Formula	System	Method	Remark	Work function with the adsorbate [eV]
bare Mo(110) surface	reacted SiF4 (split into F3Si (on Mo) and F (on Mo)), coverage 0.89 per nm²	r2SCAN on r2SCAN+rVV10 geometries	other products may be lower	5.01